DFT results

ordered Ge1.5Si1.5N4 in R3, under biaxial strain of -3% in the (0001) plane
functional: GGA-PBEsol
elastic strain energy: 31.87 meV atom⁻¹
average in-plane normal stress (+ tensile, − compressive): -16.48 GPa

GaAl2PAs2 in P3m1, under biaxial strain of +0.75% in the (0001) plane
functional: GFN1-xTB (tight binding)
elastic strain energy: 1.123 meV atom⁻¹
average in-plane normal stress (+ tensile, − compressive): 1.032 GPa

γ′-Fe4C in Pm-3m, under biaxial strain of +3% in the (001) plane
functional: r2SCAN meta-GGA
remark: doubtful: it includes the strain energy of another functional's geometry
elastic strain energy: -11.59 meV atom⁻¹

ordered AlAs0.5Sb0.5 in R3m, under biaxial strain of +1.6% in the (10-10) plane
functional: DFT-LDA
elastic strain energy: 5.130 meV atom⁻¹
average in-plane normal stress (+ tensile, − compressive): 1.997 GPa

β-germanium nitride, under biaxial strain of +2% in the (0001) plane
functional: PET-OMat-S (machine-learned potential)
elastic strain energy: 11.98 meV atom⁻¹
average in-plane normal stress (+ tensile, − compressive): 7.339 GPa

ordered HfSn0.5Ge0.5O4 in Immm, uniaxial [100] strain of +2.4%, laterally clamped
functional: SevenNet-l3i5+D3(BJ) (machine-learned potential)
elastic strain energy: 8.746 meV atom⁻¹
uniaxial normal stress (compression negative): 9.697 GPa

YMo4N5 in P4/mmm, -3% uniaxial strain along [001]
functional: PET-OMAD-S (machine-learned potential)
elastic strain energy: 7.621 meV atom⁻¹
uniaxial normal stress (compression negative): -4.570 GPa

ordered Sc0.8Ga0.2N in C2/m, under biaxial strain of -1% in the (100) plane
functional: PET-OMat-S (machine-learned potential)
elastic strain energy: 2.843 meV atom⁻¹
average in-plane normal stress (+ tensile, − compressive): -4.166 GPa

antimony (Sb), ultrathin sheet, +1% in-plane biaxial strain
functional: MACE-MPA-0 (machine-learned potential)
elastic strain energy: 1.683 meV atom⁻¹
average in-plane stress (tensile positive): 0.489 N/m

CrTiZrN3 in Imm2, under biaxial strain of -0.5% in the (001) plane
functional: MACE-MPA-0 (machine-learned potential)
elastic strain energy: 0.555 meV atom⁻¹
average in-plane normal stress (+ tensile, − compressive): -1.774 GPa

Bi6TeSe5 in P3m1, +2% biaxial strain in the (0001) plane
functional: GFN1-xTB (tight binding)
elastic strain energy: 4.517 meV atom⁻¹
average in-plane normal stress (+ tensile, − compressive): 1.323 GPa

RbYS2 in R-3m, -2% biaxial strain in the (11-20) plane
functional: PET-OMAD-S (machine-learned potential)
elastic strain energy: 6.653 meV atom⁻¹
average in-plane normal stress (+ tensile, − compressive): -2.099 GPa

Al2BN3, ultrathin sheet, +1% in-plane biaxial strain
functional: GGA-PBE
elastic strain energy: 5.069 meV atom⁻¹
average in-plane stress (tensile positive): 2.340 N/m

Pb2SnSe2Te in I4mm, uniaxial strain ε = -2.25% along [100]
functional: GGA-PBEsol
elastic strain energy: 2.529 meV atom⁻¹
uniaxial normal stress (compression negative): -1.196 GPa

Ba2TiRuO6 in Pmm2, +1.5% shear strain between [010] and [100]
functional: SevenNet-0 (machine-learned potential)
elastic strain energy: 0.777 meV atom⁻¹
τ_shear: 1.253 GPa

SnGe2Si3N8 in Pm, -2.4% biaxial strain in the (010) plane
functional: GGA-PBE
elastic strain energy: 15.72 meV atom⁻¹
average in-plane normal stress (+ tensile, − compressive): -8.694 GPa

Ge2SiN4 in I-42d, under biaxial strain of -3.6% in the (001) plane
functional: PET-OMat-S (machine-learned potential)
elastic strain energy: 25.10 meV atom⁻¹
average in-plane normal stress (+ tensile, − compressive): -9.569 GPa

ordered Ge0.5Si2.5N4 in Pm, under biaxial strain of +1% in the (001) plane
functional: PET-OMat-S (machine-learned potential)
elastic strain energy: 2.828 meV atom⁻¹
average in-plane normal stress (+ tensile, − compressive): 4.116 GPa

Pt3S2Se4 in C2/m, -0.8% biaxial strain in the (001) plane
functional: PET-MAD-S 1.6+D3(BJ) (machine-learned potential)
remark: doubtful: it relaxed to a cell whose proportions differ from the given one's by over 8%
elastic strain energy: 1.250 meV atom⁻¹
average in-plane normal stress (+ tensile, − compressive): -1.242 GPa

In2Ga3AlAs6 in P3m1, under biaxial strain of +0.5% in the (0001) plane
functional: DFT-LDA
elastic strain energy: 0.535 meV atom⁻¹
average in-plane normal stress (+ tensile, − compressive): 0.708 GPa

Sr2HfTiO6 in P4/mmm, +3% uniaxial strain along [100], other dimensions held
functional: CHGNet 0.3.0+D3(BJ) (machine-learned potential)
elastic strain energy: 9.880 meV atom⁻¹
uniaxial normal stress (compression negative): 7.823 GPa

β-indium monoselenide, under biaxial strain of -0.8% in the (0001) plane
functional: r²SCAN+D4
elastic strain energy: 1.026 meV atom⁻¹
average in-plane normal stress (+ tensile, − compressive): -0.695 GPa

ordered GeS0.25Se0.5Te0.25 in Pm, uniaxial [001] strain of +4.5%, laterally clamped
functional: rev-vdW-DF2
elastic strain energy: 5.326 meV atom⁻¹
uniaxial normal stress (compression negative): 1.488 GPa

ordered Hf1.5Zr1.5Al3C5 in P-3m1, uniaxial strain ε = -1% along [0001]
functional: PET-OMAD-S (machine-learned potential)
elastic strain energy: 1.172 meV atom⁻¹
uniaxial normal stress (compression negative): -3.199 GPa

eulytine (bismuth orthosilicate), uniaxial strain ε = -1.6% along [001]
functional: PET-MAD-S 1.6 (machine-learned potential)
elastic strain energy: 1.564 meV atom⁻¹
uniaxial normal stress (compression negative): -2.181 GPa

lanthanum yttrium oxide (LaYO3) in P3m1, uniaxial strain ε = +3% along [11-20]
functional: PET-OMAD-S+D3(BJ) (machine-learned potential)
remark: doubtful: it relaxed to a cell whose proportions differ from the given one's by over 8%
elastic strain energy: -2.395 meV atom⁻¹
uniaxial normal stress (compression negative): 2.196 GPa

cubic zinc sulfide, uniaxial strain ε = -0.75% along [111]
functional: GGA-PBEsol
elastic strain energy: 0.465 meV atom⁻¹
uniaxial normal stress (compression negative): -0.913 GPa

Pd5InAs in P4/mmm, under biaxial strain of -1.5% in the (001) plane
functional: PET-MAD-S 1.6 (machine-learned potential)
elastic strain energy: 4.929 meV atom⁻¹
average in-plane normal stress (+ tensile, − compressive): -3.382 GPa

diamond (carbon), +1% biaxial (001) strain at constant perpendicular cell length
functional: GGA-PBE
elastic strain energy: 3.939 meV atom⁻¹
average in-plane normal stress (+ tensile, − compressive): 11.29 GPa

Hf3V2N5 in R-3m, +2% uniaxial strain along [0001]
functional: GGA-PBE
elastic strain energy: 2.658 meV atom⁻¹
uniaxial normal stress (compression negative): 4.738 GPa

GeSSe, ultrathin sheet, -3% in-plane biaxial strain
functional: MACE-MPA-0 (machine-learned potential)
elastic strain energy: 22.39 meV atom⁻¹
average in-plane stress (tensile positive): -3.678 N/m

SnSi6Ge7 in R3, -0.8% biaxial strain in the (0001) plane
functional: PET-OMat-S (machine-learned potential)
elastic strain energy: 1.554 meV atom⁻¹
average in-plane normal stress (+ tensile, − compressive): -1.364 GPa